With r2SCAN+rVV10, we obtain for a film of Sr$_{2}$ZnN$_{2}$ (001) (I4/mmm) on NaCl (100) (Fm$\bar{3}$m), fit 2 a work of separation of 0.298 J/m², a shortest distance across of 2.47 Å and an interface dipole of -0.432 eV.